## amorphous HfO2 with 6.7 OH/nm², reaction [C4H10O3Si]H* + HfCl4 → [C4H10O3Si]HfCl3* + HCl at a full inhibitor layer of butyltrihydroxysilane (bound by Si(nBu)(OH)3 + OH* → SiC4H11O3* + H2O; 4.2 per nm²), less one molecule per cell,, in-plane cell area 1.19 nm², pressure of the gas 10 Pa
transition-state theory on optB88-vdW//r2SCAN+rVV10 results
remark: not checked against measurements; an unconfirmed saddle; one patch of a glass that a learned potential made; the reference layer relaxed to a lower form; with estimated vibrations
log10 of the rate constant of the reaction from the adsorbed state in s⁻¹ (250 °C): 1.7